Simulation summary

Within r2SCAN with spin–orbit coupling, C₁₄H₁₇BrN₂ (P2₁, monoclinic) is found to have a valence-band spin-splitting energy of 0.00 meV and a conduction-band spin splitting Δc of 0.00 meV. Within r2SCAN with spin–orbit coupling, Ca₃PBr₃ (P2₁/m, monoclinic) is found to have a valence-band spin-splitting energy of 0.00 meV, a linear-in-k valence-band spin-splitting parameter of 0.00 eV Å, a conduction-band spin splitting Δc of 0.00 meV and a coefficient α of the linear-in-k spin splitting in the conduction band of 0.00 eV Å. Within r2SCAN with spin–orbit coupling, C₄H₈AgNO₂S (P2₁2₁2₁, orthorhombic) is found to have a valence-band spin-splitting energy of 0.00 meV and a conduction-band spin splitting Δc of 8 meV. Within r2SCAN with spin–orbit coupling, YTl₂NaCl₆ (R-3, rhombohedral) is found to have a valence-band spin-splitting energy of 0.00 meV, a linear-in-k valence-band spin-splitting parameter of 0.00 eV Å, a conduction-band spin splitting Δc of 0.00 meV and a coefficient α of the linear-in-k spin splitting in the conduction band of 0.00 eV Å. Within r2SCAN with spin–orbit coupling, NH₄LuCl₄ (C2/c, monoclinic) is found to have a valence-band spin-splitting energy of 0.00 meV, a linear-in-k valence-band spin-splitting parameter of 0.00 eV Å, a conduction-band spin splitting Δc of 0.00 meV and a coefficient α of the linear-in-k spin splitting in the conduction band of 0.00 eV Å. (NH₄)₂Si(NH₃)S₃·2NH₃ (P-1, triclinic) was studied in r2SCAN with spin–orbit coupling, where its valence-band spin-splitting energy equals 0.00 meV, its linear-in-k valence-band spin-splitting parameter equals 0.00 eV Å, its conduction-band spin splitting Δc equals 0.00 meV and its coefficient α of the linear-in-k spin splitting in the conduction band equals 0.00 eV Å. C₁₀H₈Hg₂N₆S₄ (C2/c, monoclinic) was studied in r2SCAN with spin–orbit coupling, where its valence-band spin-splitting energy equals 0.00 meV, its linear-in-k valence-band spin-splitting parameter equals 0.00 eV Å, its conduction-band spin splitting Δc equals 0.00 meV and its coefficient α of the linear-in-k spin splitting in the conduction band equals 0.00 eV Å. claudetite (arsenic(III) oxide) was studied in r2SCAN with spin–orbit coupling, where its valence-band spin-splitting energy equals 0.00 meV, its linear-in-k valence-band spin-splitting parameter equals 0.00 eV Å, its conduction-band spin splitting Δc equals 0.00 meV and its coefficient α of the linear-in-k spin splitting in the conduction band equals 0.00 eV Å.